DFT results

Task: estimate the r2SCAN+rVV10 result for Li₂PbF₆ [P3̄1m, trigonal].
Answer: effective hole mass m_h* along the direction of largest mass 11.76 m_e, separation ΔE between the top valence band and the next lower band at the hole band edge 0.24 eV, minimum interband spacing to the next-higher band over near-edge electron states 5.00 eV and minimum energy spacing between the highest and second-highest valence bands near the band edge 0.00 eV

Task: estimate the r2SCAN+rVV10 result for HgBe₂F₆ [C2/c, monoclinic].
Answer: effective hole mass m_h* along the direction of largest mass 12.22 m_e, separation ΔE between the top valence band and the next lower band at the hole band edge 0.08 eV, minimum interband spacing to the next-higher band over near-edge electron states 1.48 eV, minimum energy spacing between the highest and second-highest valence bands near the band edge 0.00 eV, absolute CBM offset between spin channels 0.00 eV and abs(E_v↑ − E_v↓) 0.00 eV

Q: What does r2SCAN+rVV10 give for TlGaF6 [R-3]?
A: The effective hole mass m_h* along the direction of largest mass is 4.70 m_e, the separation ΔE between the top valence band and the next lower band at the hole band edge is 0.10 eV, the minimum interband spacing to the next-higher band over near-edge electron states is 5.00 eV and the minimum energy spacing between the highest and second-highest valence bands near the band edge is 0.04 eV.

Q: What does DFT (r2SCAN) give for vacancy-ordered double perovskite Cs₂TeBr₆?
A: The effective hole mass m_h* along the direction of largest mass is 1.81 m_e, the separation ΔE between the top valence band and the next lower band at the hole band edge is 0.81 eV, the minimum interband spacing to the next-higher band over near-edge electron states is 1.02 eV, the minimum energy spacing between the highest and second-highest valence bands near the band edge is 0.41 eV, the absolute CBM offset between spin channels is 0.00 eV and the abs(E_v↑ − E_v↓) is 0.00 eV.

Task: estimate the r2SCAN+rVV10 result for CsTlSnCl6 [F-43m].
Answer: effective hole mass m_h* along the direction of largest mass 2.08 m_e, separation ΔE between the top valence band and the next lower band at the hole band edge 0.00 eV, minimum interband spacing to the next-higher band over near-edge electron states 3.67 eV and minimum energy spacing between the highest and second-highest valence bands near the band edge 0.00 eV

Q: What does DFT (r2SCAN) give for Pb₃(BO₃)₂ [C2/m, monoclinic]?
A: The effective hole mass m_h* along the direction of largest mass is 5.48 m_e, the separation ΔE between the top valence band and the next lower band at the hole band edge is 0.82 eV, the minimum interband spacing to the next-higher band over near-edge electron states is 0.41 eV, the minimum energy spacing between the highest and second-highest valence bands near the band edge is 0.48 eV, the absolute CBM offset between spin channels is 0.00 eV and the abs(E_v↑ − E_v↓) is 0.00 eV.

Task: estimate the r2SCAN+rVV10 result for Ga₂I₃ [P2₁/c, monoclinic].
Answer: effective hole mass m_h* along the direction of largest mass 4.43 m_e, separation ΔE between the top valence band and the next lower band at the hole band edge 0.26 eV, minimum interband spacing to the next-higher band over near-edge electron states 0.00 eV, minimum energy spacing between the highest and second-highest valence bands near the band edge 0.00 eV, absolute CBM offset between spin channels 0.00 eV and abs(E_v↑ − E_v↓) 0.00 eV

Q: What does DFT (r2SCAN) give for HfW2O8 [P-3m1]?
A: The effective hole mass m_h* along the direction of largest mass is 6.43 m_e, the separation ΔE between the top valence band and the next lower band at the hole band edge is 0.22 eV, the minimum interband spacing to the next-higher band over near-edge electron states is 0.00 eV and the minimum energy spacing between the highest and second-highest valence bands near the band edge is 0.00 eV.

Task: estimate the r2SCAN+rVV10 result for PbPo(BO₃)₂ [R3̄, rhombohedral].
Answer: effective hole mass m_h* along the direction of largest mass 1.06 m_e, separation ΔE between the top valence band and the next lower band at the hole band edge 2.10 eV, minimum interband spacing to the next-higher band over near-edge electron states 0.67 eV and minimum energy spacing between the highest and second-highest valence bands near the band edge 1.97 eV

Q: What does r2SCAN+rVV10 give for YInF6 [R-3]?
A: The effective hole mass m_h* along the direction of largest mass is 13.87 m_e, the separation ΔE between the top valence band and the next lower band at the hole band edge is 0.09 eV, the minimum interband spacing to the next-higher band over near-edge electron states is 2.73 eV, the minimum energy spacing between the highest and second-highest valence bands near the band edge is 0.00 eV, the absolute CBM offset between spin channels is 0.00 eV and the abs(E_v↑ − E_v↓) is 0.00 eV.

Task: estimate the DFT (r2SCAN) result for ThW2O8 [I-4].
Answer: effective hole mass m_h* along the direction of largest mass 7.53 m_e, separation ΔE between the top valence band and the next lower band at the hole band edge 0.22 eV, minimum interband spacing to the next-higher band over near-edge electron states 0.38 eV and minimum energy spacing between the highest and second-highest valence bands near the band edge 0.00 eV

Task: estimate the DFT (r2SCAN) result for SrSn₂Br₆ [C2/m, monoclinic].
Answer: effective hole mass m_h* along the direction of largest mass 11.24 m_e, separation ΔE between the top valence band and the next lower band at the hole band edge 0.42 eV, minimum interband spacing to the next-higher band over near-edge electron states 0.54 eV, minimum energy spacing between the highest and second-highest valence bands near the band edge 0.00 eV, absolute CBM offset between spin channels 0.00 eV and abs(E_v↑ − E_v↓) 0.00 eV